Crystal; Space group; System; Method; Spacing of the Ru-Ru neighbours stretched most by the load at 0% strain in tension [Å]; Spacing of the Ru-Ru neighbours stretched most by the load at 1% strain in tension [Å]; Spacing of the Ru-Ru neighbours stretched most by the load at 2.5% strain in tension [Å]; Spacing of the Ru-Ru neighbours stretched most by the load at 5% strain in tension [Å]; Spacing of the Ru-Ru neighbours stretched most by the load at 7.5% strain in tension [Å]; Spacing of the Ru-Ru neighbours stretched most by the load at 10% strain in tension [Å]
Ru; P63/mmc; in tension along [2-1-10], other stresses relaxed; r2SCAN; 2.704; 2.731; 2.772; 2.839; 2.907; 2.975
RuAl; Pm-3m; in tension along [100], other stresses relaxed; r2SCAN; 2.981; 3.011; 3.055; 3.130; 3.205; 3.279